Simulation summary

crystal	space group	method	energy of mixing from Pb3S2Te and Pb3Se2Te in the Immm structure [meV/atom]
Pb6S3SeTe2	C2, #5	DFT (PBEsol)	1.130